Calculated properties

| Compound | Space group | System | Theory | Result |
|---|---|---|---|---|
| Ag$_{2}$KF$_{4}$ | I4/mmm | - | r2SCAN+rVV10 | theoretical density 4.81 g/cm3; cohesive energy per atom 3.28 eV atom⁻¹; DOS at E$_{F}$ 0.18 per eV per atom |
| Cr$_{2}$Ag$_{3}$F$_{12}$ | P$\bar{3}$ | - | r2SCAN+U | theoretical density 3.10 g/cm3 |
| GaNiTi | P6$_{3}$/mmc | - | r2SCAN meta-GGA | theoretical density 7.13 g/cm3; energy relative to competing phases 36 meV atom⁻¹; cohesive energy per atom 4.60 eV atom⁻¹; DOS at E$_{F}$ 0.45 per eV per atom |
| CoScH$_{6}$ | R$\bar{3}$m | - | r2SCAN meta-GGA | theoretical density 3.55 g/cm3; energy relative to competing phases 54 meV atom⁻¹; cohesive energy per atom 3.09 eV atom⁻¹ |
| Y2Rh3Si2 | Pbam | - | r2SCAN meta-GGA | theoretical density 7.42 g/cm3; energy relative to competing phases 88 meV atom⁻¹; cohesive energy per atom 5.87 eV atom⁻¹; DOS at E$_{F}$ 0.61 per eV per atom |
| CuLuO$_{2}$ | P6$_{3}$/mmc | - | r2SCAN meta-GGA | theoretical density 7.76 g/cm3; energy relative to competing phases 27 meV atom⁻¹; cohesive energy per atom 6.05 eV atom⁻¹ |
| MnCo$_{2}$ZnO$_{4}$ | R$\bar{3}$m | - | r2SCAN+U+rVV10 | theoretical density 6.33 g/cm3; energy relative to competing phases 33 meV atom⁻¹ |
| CuBi$_{2}$O$_{4}$Br | C2/m | nonmagnetic calculation | r2SCAN+rVV10 | theoretical density 7.90 g/cm3; cohesive energy per atom 3.85 eV atom⁻¹ |